Calculated properties

r²SCAN+rVV10 gives one NH3 molecule in amorphous Si52N56H16 (a model of Si-rich SiN:H at 13 at.% H concentration) (most favorable site in one cell, center to nearest glass atom 2.41 Å before insertion, shortest contact after insertion 2.11 Å for H–H, no thermal motion) (remark: the glass is a bond-switching model; for the intact gas, which may also react with the glass) a 7th highest guest harmonic frequency in the frozen-host approximation of 410 cm-1, a 8th highest guest harmonic frequency in the frozen-host approximation of 340 cm-1, a 9th highest guest harmonic frequency in the frozen-host approximation of 230 cm-1, a 10th highest guest harmonic frequency in the frozen-host approximation of 180 cm-1, a 11th highest guest harmonic frequency in the frozen-host approximation of 150 cm-1 and a 12th highest guest harmonic frequency in the frozen-host approximation of 120 cm-1. r²SCAN+rVV10 gives one H2O molecule in amorphous phase of La2Si2O7 (at one cell's bottleneck, in a ring of 2 La, 3 Si and 5 O atoms, centred 1.6 Å from the nearest atom of the undisturbed glass, closest contact H to O 1.39 Å, at the transition state) (remark: a learned potential made the glass; bonds of the glass change; for the intact gas, which may also react with the glass; a lower path may be missing) a 7th highest guest harmonic frequency in the frozen-host approximation of 490 cm-1 and a 8th highest guest harmonic frequency in the frozen-host approximation of 470 cm-1.